* elementary step HCHO* → CH2* + O* on EtCp-covered Ru(0001) (1.9 EtCp nm⁻²), cell cross-section 1.59 nm^2: RPBE//rev-vdW-DF2 activation barrier from the adsorbed reactant 1.29 eV, reverse activation barrier from the separately adsorbed products 1.75 eV
* CH(ads) → C(ads) + H(ads) on Mo(110) covered with 10.7 O atoms nm⁻², cell cross-section 1.12 nm^2: r²SCAN+rVV10//rev-vdW-DF2 (remark: the same calculation in rev-vdW-DF2 missed its lab check on clean surfaces' barriers; the layer has a lower arrangement that the search missed; the layer rearranges into a higher form than its reference, and a lower one may exist) activation barrier from the adsorbed reactant 1.02 eV, energy of the transition state less that on the clean surface, both relative to the gas 0.35 eV
* the reaction NH2N* → NHN* + H* on Rh(211): RPBE//rev-vdW-DF2 activation barrier from the adsorbed reactant 0.68 eV
* CH3CH2CH2CH2(ads) → CH3CH2CH2CH(ads) + H(ads) on the Ir(111) surface: rev-vdW-DF2 (remark: this method missed its lab check) activation barrier from the adsorbed reactant 0.35 eV